First-principles data

Y2C(0001) on top of hexagonal MoS2(0001); r²SCAN+rVV10 with HSE06 band edges (remark: this method failed a lab check: a barrier's change between two metals on one substrate); barrier height ΦBn: 0.631 eV; barrier height ΦBp: 0.815 eV
AlB2-type YSi2(10-10) on top of Ba2MgWO6(100); r²SCAN+rVV10 with HSE06 band edges (remark: this method failed a lab check: a barrier's change between two metals on one substrate); barrier height ΦBn: 0.795 eV; barrier height ΦBp: 3.49 eV
P63/mmc Zr(0001) on P-4m2 Si3Ge(110) [diamond structure (100)]; r²SCAN+rVV10 with HSE06 band edges (remark: this method failed a lab check: a barrier's change between two metals on one substrate); barrier height ΦBn: 0.385 eV; barrier height ΦBp: 0.440 eV
NdHg(110) on top of NaI(100); r²SCAN+rVV10 with HSE06 band edges (remark: this method failed a lab check: a barrier's change between two metals on one substrate; 4f levels left out); barrier height ΦBn: 1.03 eV; barrier height ΦBp: 3.44 eV
Pb(111)/TiO2-ended cubic perovskite-type SrTiO3(001); r²SCAN+rVV10 with HSE06 band edges; barrier height ΦBn: 0.310 eV
Fm-3m Co2FeGa(111) on R-3m KSmS2(0001); r²SCAN+rVV10 with HSE06 band edges (remark: this method failed a lab check: a barrier's change between two metals on one substrate; 4f levels left out); barrier height ΦBn: 0.911 eV; barrier height ΦBp: 2.18 eV
TaRu(101) on top of CdTe(100); r²SCAN+rVV10 with HSE06 band edges (remark: this method failed a lab check: a barrier's change between two metals on one substrate); barrier height ΦBn: 0.568 eV; barrier height ΦBp: 0.723 eV
Zr(0001) on top of Li3Sb(111); r²SCAN+rVV10 with HSE06 band edges (remark: this method failed a lab check: a barrier's change between two metals on one substrate); barrier height ΦBn: 0.292 eV; barrier height ΦBp: 0.737 eV